Simulation summary

## α-cristobalite SiO2(101) surface with a single-silanol density of 4.9 nm⁻², reaction O-H* + BCl3 → O-BCl2* + HCl (first ligand exchange), 1.63 nm² surface cell
RPBE//r2SCAN+rVV10 results
remark: r2SCAN+rVV10 missed its lab check on barriers; a lower path may exist; other bonds change too
transition-state energy relative to the separated reactants: 0.71 eV
barrier for the back reaction of the adsorbed products: 1.00 eV